First-principles data

When Li on Ga's site in wurtzite GaN in P63mc (charge -2, C3v symmetry) is calculated with PBEsol at r2SCAN's lattice, the mean distance from Li to 4 N neighbours (for the defect's Li) is 2.027 Å.